## amorphous InZnO_x (In/Zn = 1/5), Zn atom (bonded to 4 O; 3.97 Å from the defect) at an O vacancy (charge 0; the missing O was bonded to 4 Zn; nearest metals Zn at 1.6 Å, Zn at 1.8 Å, Zn at 1.8 Å, Zn at 2.2 Å and Zn at 2.7 Å)
r2SCAN results
remark: such values missed their lab check; a learned potential made the glass; it may ionize in a larger cell
⁶⁷Zn quadrupolar coupling constant C_Q: -19.5 MHz
η (EFG): 0.69

## amorphous GaZnO_x (Ga/Zn = 1/5), Zn atom (with a share of the trapped electrons; neighbours O at 1.89, 1.97 and 2.18 Å; nearest metal Zn at 2.40 Å; 2.2 Å from the defect) at an O vacancy holding one H (charge -1; as H on metal; the missing O was bonded to 1 Ga and 3 Zn; nearest metals Zn at 1.6 Å, Zn at 2.2 Å, Zn at 2.2 Å, Ga at 2.3 Å and Zn at 3.3 Å)
LAK on r²SCAN geometries results
remark: such values missed their lab check; a learned potential made the glass; it may ionize in a larger cell; metals trap two of the electrons, and in HSE06 such forms are almost never as stable as charge +1
⁶⁷Zn quadrupolar coupling constant C_Q: 33.0 MHz
η (EFG): 0.60

## amorphous Ga-Zn oxide (Ga:Zn = 1:1), Zn atom (bonded to 4 O at 1.93 to 2.09 Å), defect-free, quenched sample 5
r²SCAN with semicore states results
remark: such values missed their lab check; a learned potential made the glass
⁶⁷Zn quadrupolar coupling constant C_Q: 21.9 MHz

## amorphous Ga-Zn oxide (Ga:Zn = 1:2), Zn atom (bonded to 4 O; to 5 O without the defect; 4.00 Å from the defect) at an O vacancy (charge 0; the missing O was bonded to 4 Zn; nearest metals Zn at 1.5 Å, Zn at 1.6 Å, Zn at 1.9 Å, Zn at 2.2 Å and Zn at 3.1 Å)
LAK on r²SCAN geometries results
remark: such values missed their lab check; a learned potential made the glass
⁶⁷Zn quadrupolar coupling constant C_Q: 39.4 MHz

## amorphous InZnO_x (In/Zn = 1/3), Zn atom (bonded to 4 O; 3.37 Å from the defect) at interstitial H (charge +1; as a hydroxyl; nearest metals Zn at 2.4 Å, In at 2.5 Å, Zn at 2.5 Å, In at 2.6 Å and Zn at 3.0 Å)
LAK on r²SCAN geometries results
remark: such values missed their lab check; a learned potential made the glass
⁶⁷Zn quadrupolar coupling constant C_Q: -10.8 MHz

## amorphous InZnO_x (In/Zn = 1/1), Zn atom (bonded to 4 O; 2.43 Å from the defect) at interstitial H (charge -1; as a hydroxyl; nearest metals Zn at 2.4 Å, Zn at 2.5 Å, Zn at 2.6 Å, Zn at 2.8 Å and In at 3.3 Å)
LAK on r²SCAN geometries results
remark: such values missed their lab check; a learned potential made the glass; it may ionize in a larger cell; metals trap two of the electrons, and in HSE06 such forms are almost never as stable as charge +1
⁶⁷Zn quadrupolar coupling constant C_Q: -27.8 MHz

## amorphous In-Ga-Zn oxide (In:Ga:Zn = 1:3:6), Zn atom (bonded to 4 O; 3.73 Å from the defect) at an O vacancy (charge +2; the missing O was bonded to 1 Ga and 3 Zn; nearest metals Zn at 2.0 Å, Zn at 2.5 Å, Zn at 2.8 Å, Zn at 2.8 Å and Ga at 3.0 Å)
HSE06 on r²SCAN geometries results
remark: such values missed their lab check; a learned potential made the glass; includes a lasting rearrangement of the glass
⁶⁷Zn quadrupolar coupling constant C_Q: -21.7 MHz

## amorphous indium gallium zinc oxide with an atomic ratio of In:Ga:Zn = 2:1:2, Zn atom (bonded to 4 O at 1.94 to 2.05 Å) (the higher in coupling of 2 such), undefected host, quenched structure no. 5
r²SCAN with semicore states results
remark: such values missed their lab check; a learned potential made the glass
⁶⁷Zn quadrupolar coupling constant C_Q: 26.2 MHz

## amorphous InZnO_x (In/Zn = 2/1), Zn atom (bonded to 5 O; 3.99 Å from the defect) at an O vacancy (charge 0; the missing O was bonded to 3 In; nearest metals In at 1.6 Å, In at 2.0 Å, In at 2.4 Å, Zn at 3.1 Å and In at 3.5 Å)
LAK on r²SCAN geometries results
remark: such values missed their lab check; a learned potential made the glass
⁶⁷Zn quadrupolar coupling constant C_Q: -15.9 MHz

## amorphous indium gallium zinc oxide with an atomic ratio of In:Ga:Zn = 3:2:1, Zn atom (bonded to 4 O; 3.21 Å from the defect) at an O vacancy holding one H (charge -1; as H on metal; the missing O was bonded to 1 In, 1 Ga and 1 Zn; nearest metals In at 1.7 Å, Ga at 1.8 Å, Ga at 2.7 Å, Ga at 3.1 Å and In at 3.7 Å)
LAK on r²SCAN geometries results
remark: such values missed their lab check; a learned potential made the glass; metals trap two of the electrons, and in HSE06 such forms are almost never as stable as charge +1; includes a lasting rearrangement of the glass
⁶⁷Zn quadrupolar coupling constant C_Q: 17.4 MHz

## amorphous In-Zn oxide (In:Zn = 1:2), Zn atom (bonded to 4 O; 1.72 Å from the defect) at an O vacancy (charge +2; the missing O was bonded to 2 In and 2 Zn; nearest metals Zn at 1.7 Å, In at 2.2 Å, In at 2.3 Å, Zn at 2.9 Å and Zn at 3.2 Å)
LAK on r²SCAN geometries results
remark: such values missed their lab check; a learned potential made the glass
⁶⁷Zn quadrupolar coupling constant C_Q: -13.8 MHz

## amorphous In-Ga-Zn oxide (In:Ga:Zn = 3:1:1), Zn atom (bonded to 4 O at 1.91 to 2.06 Å), defect-free, quenched sample 7
LAK on r²SCAN geometries results
remark: such values missed their lab check; a learned potential made the glass
⁶⁷Zn quadrupolar coupling constant C_Q: -19.7 MHz

## amorphous indium gallium zinc oxide with an atomic ratio of In:Ga:Zn = 1:1:4, Zn atom (bonded to 4 O; 3.73 Å from the defect) at an O vacancy with one H 4.2 Å away (charge -1; as H on metal; the missing O was bonded to 4 Zn; the metals nearest to the vacant site are Zn at 1.5 Å, Zn at 1.7 Å, In at 2.1 Å, Zn at 2.7 Å and Zn at 3.3 Å)
LAK on r²SCAN geometries results
remark: such values missed their lab check; a learned potential made the glass; it may ionize in a larger cell; metals trap two of the electrons, and in HSE06 such forms are almost never as stable as charge +1
⁶⁷Zn quadrupolar coupling constant C_Q: -20.9 MHz

## amorphous indium gallium zinc oxide with an atomic ratio of In:Ga:Zn = 5:1:3, Zn atom (bonded to 4 O; 3.96 Å from the defect) at an O vacancy (charge 0; the missing O was bonded to 4 In; nearest metals In at 1.8 Å, In at 1.9 Å, In at 1.9 Å, In at 3.6 Å and In at 3.7 Å)
HSE06 on r²SCAN geometries results
remark: such values missed their lab check; a learned potential made the glass
⁶⁷Zn quadrupolar coupling constant C_Q: 18.7 MHz

## amorphous indium gallium zinc oxide with an atomic ratio of In:Ga:Zn = 5:1:6, Zn atom (bonded to 4 O; 2.04 Å from the defect) at an O vacancy holding two H (charge +2; as one H on metal and a hydroxyl; the missing O was bonded to 4 Zn; nearest metals Zn at 1.9 Å, Zn at 1.9 Å, Zn at 2.0 Å, Zn at 2.0 Å and Ga at 3.6 Å)
HSE06 on r²SCAN geometries results
remark: such values missed their lab check; a learned potential made the glass
⁶⁷Zn quadrupolar coupling constant C_Q: 37.4 MHz

## amorphous In-Ga-Zn oxide (In:Ga:Zn = 1:3:2), Zn atom (bonded to 5 O at 1.94 to 2.20 Å), defect-free, quenched sample 8
LAK on r²SCAN geometries results
remark: such values missed their lab check; a learned potential made the glass
⁶⁷Zn quadrupolar coupling constant C_Q: 14.0 MHz